Calculated properties

* amorphous InGaZnO4, O atom (bonded to 2 In, 1 Ga and 1 Zn; 3.64 Å from the defect) at interstitial H (charge -1; as H on metal; nearest metals Zn at 1.7 Å, In at 2.1 Å, Zn at 2.9 Å, Ga at 3.0 Å and In at 3.2 Å): r2SCAN (remark: such values missed their lab check; a learned potential made the glass; usually not the lowest form at this charge; includes a lasting rearrangement of the glass; the sign means little, as η is near 1) nuclear quadrupole coupling constant C_Q of ¹⁷O -2.23 MHz, electric field gradient asymmetry parameter 0.99